Calculated properties

Crystal  Symmetry  Case  Functional  Hole effective mass (harmonic mean over directions) [m0]
SnPbO2  Pmn21  superlattice period 2 + 2  rev-vdW-DF2  1.455